{"formula": "molybdenum manganese nitride (MoMnN)", "sg": "I-4m2", "xc": "PBEsol", "magnetic moment [μB/atom]": 0.68}
{"formula": "molybdenum chromium oxide (MoCr3O8)", "sg": "Cmmm", "case": "external pressure of 1.5 GPa", "xc": "r2SCAN", "magnetic moment [μB/atom]": 0.67}